a shorted capacitor of polar (Pca21) ZrO2 (001) between Ti-ended TiN(111) electrodes, 8 cation planes thick, rock-salt TiN strained to fit the film, abrupt single-domain model, polarization counted from cubic fluorite; r2SCAN+rVV10 (remark: the same calculation in HSE06 missed its lab check; a band edge is near the Fermi level in r2SCAN+rVV10, so carriers may spill into the film; electrons in the film probably pin an interface's barrier); electron barrier (interface that the polarization points toward) 0.26 eV
short-circuited Mo(110)/Hf0.5Zr0.5O2(001)/Mo(110) capacitor with a polar Pca2_1 film, 8 cation planes thick, ordered alloy, bcc Mo strained to fit the film, single domain, polarization counted from cubic fluorite, with In in place of all the outermost cations and 1/2 O removed for each outermost cation at its top interface, polarized toward the top interface; PBEsol on r2SCAN+rVV10 geometries (remark: the same calculation in HSE06 missed its lab check; an interface reacted); electron barrier (interface that the polarization points away from) 1.46 eV; electron barrier (interface that the polarization points toward) 2.02 eV; hole barrier (interface that the polarization points away from) 2.60 eV; hole barrier (interface that the polarization points toward) 2.03 eV
short-circuited Ru(0001)/ZrO2(111)/Ru(0001) capacitor with a polar Pca2_1 film, 6 cation planes thick, hcp Ru strained to fit the film, abrupt single-domain model, polarization counted from cubic fluorite, with 1/2 O removed and 1/2 N added for each outermost cation at its top interface, polarized toward the top interface; HSE06 band edges on the r2SCAN+rVV10 line-up (remark: this method missed its lab check); electron barrier (interface that the polarization points away from) 1.99 eV; electron barrier (interface that the polarization points toward) 1.85 eV; hole barrier (interface that the polarization points away from) 3.52 eV; hole barrier (interface that the polarization points toward) 3.67 eV
ferroelectric Pca2_1 Hf0.5Zr0.5O2(001) film sandwiched between Ta-terminated TaN(111) electrodes under short-circuit conditions, 8-cation-layer single-domain film, chemically ordered alloy, rock-salt TaN electrodes strained to match it, abrupt interfaces, polarization relative to cubic fluorite, O-enriched top interface (1/2 atom added per outermost cation), polarized toward the top electrode; PBEsol on r2SCAN+rVV10 geometries (remark: the same calculation in HSE06 missed its lab check; an electrode reconstructed); electron barrier (interface that the polarization points away from) 0.84 eV; electron barrier (interface that the polarization points toward) 0.94 eV; hole barrier (interface that the polarization points away from) 3.22 eV; hole barrier (interface that the polarization points toward) 3.11 eV